Simulation summary

Crystal; Symmetry; System; Functional; Average DOS within approximately ±0.2 eV of the Fermi level [states/eV per atom]; Fermi-surface average of vF [10⁵ m/s]
InTi₃; I4/mmm; under uniaxial strain of -1% in the [001] direction; v2-sregTM; 0.893; 2.443